| formula | symmetry | system | theory | remark | surface energy γ [J/m²] |
|---|---|---|---|---|---|
| CaMgAuIn (110) | C2/m, No. 12 | 4.1 Å film | HSE12s+SOC | doubtful: it includes the strain energy of another functional's geometry | 0.84 |
| L12 Mn$_{3}$Sb (111) | Pm$\bar{3}$m, No. 221 | 8.7 Å film | DFT-LDA | doubtful: it includes the strain energy of another functional's geometry | 0.99 |
| Ti$_{2}$CrCo (110) | Fm$\bar{3}$m, No. 225 | 8.4 Å film | r2SCAN meta-GGA | doubtful | 1.99 |
| Sc$_{3}$Zr (11$\bar{2}$0) | P$\bar{6}$m2, No. 187 | 9.8 Å film | DFT (PBEsol) | - | 1.43 |